electron-attachment-induced cleavage of vapor-phase MoFCl₄ into neutral MoCl₄ and the atomic fluorine anion by CCSD(T)//ωB97X-D3(BJ) (remark: not checked against measurements; some of this molecule's thresholds have a large triples correction) → thermochemical threshold at 0 K -0.02 eV
SiMe3Cl adsorbed on bare rutile SnO2(110), associative (non-dissociative) adsorption at 0.78 nm⁻² by rev-vdW-DF2//r2SCAN+rVV10 (remark: not checked against measurements; depends on the slab's thickness; at best metastable, as a reacted form is lower in r2SCAN+rVV10) → adsorption energy, defined as E(adsorbate/surface) − E(surface) − E(free adsorbate) -1.05 eV
low-cristobalite SiO₂(101) (single-silanol coverage: 4.9 nm⁻²), band of the bend of CH bonded to two C and Hf (the 5th highest in wavenumber of 5 such; 3 modes per cell) at the reacting site before the step O-Hf(C5H5)(NMe2)2* → O-HfH(C5H5)(NMe2)* + MeN=CH2 (earlier: HfCp(NMe2)3 binds at O-H and loses NMe2 as HNMe2), simulation cell of 1.6 nm² by rev-vdW-DF2 (remark: such values missed their lab check in r2SCAN+rVV10) → intensity-weighted ⟨ν̃_harm⟩ 792 1/cm
gas-phase reaction IrCl → Ir + Cl by r2SCAN-D4//PBE0-D3(BJ) (remark: not checked against measurements; spin-orbit coupling is treated only roughly) → DH_298 (bond dissociation enthalpy) 355.8 kJ mol⁻¹
low-density amorphous InGaZnO₄ (5.53 g/cm³) with one O atom replaced by F, site mean, E_F set to the CBM, μ values = ½E(F₂) and ½E(O₂) by HSE06 (relaxed in HSE06) (remark: a learned potential made the glass; not checked against measurements) → E_f (q = +1) -0.83 eV
Zr-substituted rutile TiO₂ (1 Zr_Ti per 8-f.u. cell), P1 phase, epitaxially strained in the (101) plane to match MoO₂, axes of the ideal rutile parent cell by DFT (LDA) (remark: not checked against measurements; for one orientation of the dopants) → cell parameter a 4.595 Å, cell length b 4.814 Å, lattice constant c 2.937 Å, formula-unit volume 32.45 Å³, largest cell-angle deviation Δθ_max from 90° 2.2 °
beta-Si₃N₄ (P6₃/m, hexagonal), Mg-vacancy pair (MgSi–VN), N sublattice position coordinated by 3 Si atoms, mean separation 1.74 Å, total spin magnetization 1 μB (charge state -2), 0 μB (charge state -3) by DFT-r2SCAN (remark: the pair isn't bound at some charges; such values missed their lab check) → emission bandwidth at 0 K for hole capture by a center of charge -3 0.56 eV
W (110), bare, reaction HfI4 → HfI4* (between the inhibitors) at a full inhibitor layer of bis(dimethylamino)dimethylsilane (bound by SiMe2(NMe2)2 → SiC4H12N* + C2H6N*; 1.3 per nm²), 10 Pa gas pressure, 1.48 nm² cell by transition-state theory on r2SCAN+rVV10 (remark: not checked against measurements; from a constrained structure, not a true saddle; the inhibitors move aside, over an unknown barrier; the top may be a constrained point on the way into the layer; with estimated vibrations) → log10 of the frequency factor for reaction of the adsorbed molecule in s⁻¹ at 250 °C 13.3, log k (base 10, k in s⁻¹) for the surface reaction from the adsorbed state at 250 °C 3.5